{"compound": "P4/nmm BiOF(001) on R-3m MgCN2(01-12)", "method": "r2SCAN+rVV10 with HSE06 band edges", "remark": "this method missed its lab check", "conduction band step from the substrate to the film [eV]": -2.84}
{"compound": "Ir1 Ru1 S4", "space_group": "#14", "system": "Mössbauer signal from 193Ir nuclei", "method": "r2SCAN", "Ir Mössbauer ΔEQ [mm/s]": 0.89, "Vzz at the Ir nucleus [×10²¹ V/m²]": 5.54, "electric field gradient asymmetry η at the iridium nucleus": 0.54}
{"compound": "2H-LiNbS2", "space_group": "#194", "method": "r2SCAN+SOC", "remark": "The undoped crystal's own electrons and holes change the coefficient by 10 μV/K or more up to 10¹⁸ per cm³ at 900 K, and the second set's often at heavier doping and lower temperature too. Those values hang on the gap, and on giving electrons and holes the same relaxation time. r2SCAN usually makes a gap too narrow. HSE06 gives these bands a gap of 1.14 eV", "Seebeck tensor component Scc at 600 K without doping [μV K⁻¹]": -167}
{"compound": "Co1 Zr2", "space_group": "#140", "method": "r2SCAN", "Néel temperature [K]": 159, "T_ord (mean field) [K]": 223, "Weiss temperature [K]": -24}
{"compound": "Hf2 Ir1 Pd1", "space_group": "#12", "system": "Mössbauer signal from 193Ir nuclei", "method": "r2SCAN", "Ir Mössbauer ΔEQ [mm/s]": 4.30, "Vzz at the Ir nucleus [×10²¹ V/m²]": 27.2, "electric field gradient asymmetry η at the iridium nucleus": 0.39}
{"compound": "Ge2 Mn3 Sc1", "space_group": "#194", "method": "r2SCAN+SOC", "Sc orbital magnetic moment (spin quantization axis along c) [Bohr magnetons]": -0.006}
{"compound": "Cu1 Fe1 Ni1 Pt1", "space_group": "#119", "method": "r2SCAN+SOC", "MAE/V [MJ/m³]": 1.72, "magnetic anisotropy energy (MAE) [meV per magnetic atom]": 0.27, "anisotropy field [T]": 4.4, "dimensionless magnetic hardness (κ)": 1.51, "BH_max limit [kJ/m³]": 187}
{"compound": "Mo1 Pt1 Ta6", "space_group": "#139", "method": "r2SCAN", "Vzz at the Pt nucleus [×10²¹ V/m²]": -1.61, "electric field gradient asymmetry η at the platinum nucleus": 0.00}
{"compound": "Au1 La2 Sn1", "space_group": "#11", "method": "r2SCAN", "Vzz at the Au nucleus [×10²¹ V/m²]": 28.1, "electric field gradient asymmetry η at the gold nucleus": 0.50, "magnitude of the Au quadrupole coupling constant [MHz]": 371, "highest-frequency Au NQR line [MHz]": 193}
{"compound": "HfGe2O6", "space_group": "C2/c", "system": "Ge on Hf's site, in the growth that favours it most", "method": "r2SCAN with HSE06 band edges", "defect formation energy at mid-gap [eV]": 0.95}
{"compound": "Bi1 Er1 I6", "space_group": "#5", "method": "HSE06", "remark": "4f levels left out", "calculated E_gap with SO coupling [eV]": 2.43, "calculated direct band gap with SOC [eV]": 2.58}
{"compound": "C12H10Br2N2Zn", "space_group": "#2", "method": "r2SCAN+rVV10 shifted to the HSE06 gap", "Abbe value": 6.8}